1. VPdCuP2 (space group Pmn21): r2SCAN+rVV10 E_f -0.5 eV/atom
2. Ba2Sr6Ti5Re3O24 (space group P4/mmm, no. 123): r2SCAN+U E_f -3.1 eV/atom
3. Zn2In2Se5 (space group C2): r2SCAN+rVV10 E_f -0.8 eV/atom
4. NiIn2Te4 (space group R-3m, no. 166): r2SCAN+rVV10 E_f -0.3 eV/atom
5. TiV5Ga2 (space group P-4m2, no. 115): DFT-PBEsol E_f -0.2 eV/atom
6. MgZn3O4 (space group Pm-3m): DFT-r2SCAN E_f -1.9 eV/atom
7. Ta38Os14C33 (space group P-3, no. 147): DFT-PBEsol E_f -0.5 eV/atom
8. V8WGe (space group C2/m): DFT-r2SCAN E_f -0.1 eV/atom
9. WMoO5 (space group P-1, no. 2): r2SCAN+rVV10 E_f -2.2 eV/atom
10. CoPt2Te4 (space group P3m1, no. 156): r2SCAN+rVV10 E_f -0.4 eV/atom
11. MgMnV(PO4)2F2 (space group P-1, no. 2): r2SCAN+U E_f -2.7 eV/atom
12. Na9Ni7Al12O36 (space group C2/m): DFT-r2SCAN E_f -2.2 eV/atom